At the vdW-DF-cx level, ordered Ga₀.₂Al₀.₈As₀.₄Sb₀.₆ (space group No. 119) shows a hole effective mass (harmonic mean over directions) of 0.169 m0. According to optPBE-vdW, ordered MgAgGaSe₁.₅S₁.₅ (space group No. 1) has a hole effective mass (harmonic mean over directions) of 1.024 m0 and a mixing energy relative to MgAgGaSe₃ and MgAgGaS₃ in the Cm structure of 5.045 meV per atom. At the mBJ level, LiCuTe (space group No. 216) shows a hole effective mass (harmonic mean over directions) of 0.416 m0. At the r²SCAN level, RbKS₅ (space group No. 8) (remark: doubtful) shows a hole effective mass (harmonic mean over directions) of 2.685 m0. At the r²SCAN level, CaB2SiS6 (space group P1) (remark: doubtful) shows a hole effective mass (harmonic mean over directions) of 1.081 m0. At the MS1 level, Mg₄SnS₅ (space group No. 71) shows a hole effective mass (harmonic mean over directions) of 0.223 m0. According to r²SCAN, GaAl₂BN₄ (space group No. 160) has a hole effective mass (harmonic mean over directions) of 0.640 m0. According to TASK, SrHN (space group No. 107) (remark: doubtful) has a hole effective mass (harmonic mean over directions) of 0.997 m0.